Simulation summary

formula	case	theory	remark	electric quadrupole coupling constant C_Q of the O-17 nucleus [MHz]
low-density amorphous structure of InGaZnO4 at 5.24 grams per cubic centimetre	O atom (bonded to 2 In and 1 Ga; 2.86 Å from the defect) at interstitial H (charge -1; as H on metal; nearest metals Ga at 1.6 Å, In at 2.0 Å, Ga at 2.9 Å, Ga at 3.1 Å and Ga at 3.1 Å)	HSE06 on r2SCAN geometries	such values missed their lab check; a learned potential made the glass; usually not the lowest form at this charge	4.57